- InGaZnO4 (R3m) with Nb on 4% of the Ga sites (4.9×10²⁰ cm⁻³), crystal with Ga and Zn in separate layers, periodic array of neutral dopants, at the undoped r2SCAN lattice, site symmetry m, no spin-orbit coupling: TASK on r2SCAN geometries (remark: the same calculation in HSE06 missed its lab check) optical m* for n-type carriers 0.443 m_0, Drude plasma frequency 1.75 eV
- InN (P63mc) with C on 6.25% of the In sites (2.0×10²¹ cm⁻³), periodic array of neutral dopants, at the undoped r2SCAN lattice, site symmetry m, no spin-orbit coupling: LAK on r2SCAN geometries (remark: the same calculation in HSE06 missed its lab check; the host is distorted throughout the cell; the mass is rough, as the band is strongly mixed) optical m* for n-type carriers 0.651 m_0, Drude plasma frequency 2.06 eV